First-principles data

At the DFT-PBEsol level, Zr$_5$SiN$_8$ [R$\bar{3}$m] shows an electron effective mass of 0.33 m_e.